According to r²SCAN+U, ZnVP₂O₇ in P2₁/c has an O 2p orbital occupancy per atom of 4.9 and a centre of gravity of the occupied O 2p states with respect to the top of the valence band of -5.82 eV.